Simulation summary

crystal, symmetry, case, theory, remark, result
wurtzite AlN, P63mc, "Ga on Al's site next to Si on Al's site, in its lowest form at each charge", DFT-HSE06, not checked against measurements, "ΔEf (q = +1, EF = E_VBM) at a hydrostatic volume change ΔV/V0 = -1.5% -27 meV; ΔEf (q = +1, EF = E_VBM) at a hydrostatic volume change ΔV/V0 = +1.5% 28 meV; strain-induced shift in formation energy under -2% in-plane biaxial strain on (001), q = +1, EF = E_VBM -265 meV; strain-induced shift in formation energy under +2% in-plane biaxial strain on (001), q = +1, EF = E_VBM 278 meV; strain-induced shift in formation energy for the lowest-energy defect orientation, uniaxial stress along [100], -1% strain, q = +1, EF = E_VBM -53 meV; strain-induced shift in formation energy for the lowest-energy defect orientation, uniaxial stress along [100], +1% strain, q = +1, EF = E_VBM 50 meV"
α-Al2O3, R-3c, "magnesium–calcium defect pair (Mg_Al–Ca_Al), in its lowest form at each charge", DFT-HSE06, the supercell may bias an open shell's anisotropy; not checked against measurements, "ΔEf (q = -1, EF = E_VBM) at a hydrostatic volume change ΔV/V0 = -1.5% 400 meV; ΔEf (q = -1, EF = E_VBM) at a hydrostatic volume change ΔV/V0 = +1.5% -397 meV; strain-induced shift in formation energy under -2% in-plane biaxial strain on (001), q = -1, EF = E_VBM 880 meV; strain-induced shift in formation energy under +2% in-plane biaxial strain on (001), q = -1, EF = E_VBM -1098 meV; strain-induced shift in formation energy for the lowest-energy defect orientation, uniaxial stress along [100], -1% strain, q = -1, EF = E_VBM 120 meV; strain-induced shift in formation energy for the lowest-energy defect orientation, uniaxial stress along [100], +1% strain, q = -1, EF = E_VBM -240 meV"
monoclinic HfO2, P21/c, "F on O's site next to Nb on Hf's site, in its lowest form at each charge", DFT-HSE06, the supercell may bias an open shell's anisotropy; not checked against measurements, "change in defect formation energy at -1.5% volumetric strain under hydrostatic deformation, charge state 0 41 meV; change in defect formation energy at +1.5% volumetric strain under hydrostatic deformation, charge state 0 -33 meV; formation energy at -2% (001) biaxial strain relative to the unstrained crystal, q = 0 -5 meV; formation energy at +2% (001) biaxial strain relative to the unstrained crystal, q = 0 -44 meV; ΔEf (q = 0) at -1% strain under uniaxial stress along [100] 22 meV; ΔEf (q = 0) at +1% strain under uniaxial stress along [100] -23 meV"
hexagonal GaN, -, "germanium–fluorine defect pair (Ge_Ga–F_N), in its lowest form at each charge", DFT-HSE06, not checked against measurements, "ΔEf (q = +1, EF = E_VBM) at a hydrostatic volume change ΔV/V0 = -1.5% 106 meV; ΔEf (q = +1, EF = E_VBM) at a hydrostatic volume change ΔV/V0 = +1.5% -108 meV; strain-induced shift in formation energy under -2% in-plane biaxial strain on (001), q = +1, EF = E_VBM 264 meV; strain-induced shift in formation energy under +2% in-plane biaxial strain on (001), q = +1, EF = E_VBM -234 meV; strain-induced shift in formation energy for the lowest-energy defect orientation, uniaxial stress along [100], -1% strain, q = +1, EF = E_VBM 50 meV; strain-induced shift in formation energy for the lowest-energy defect orientation, uniaxial stress along [100], +1% strain, q = +1, EF = E_VBM -47 meV"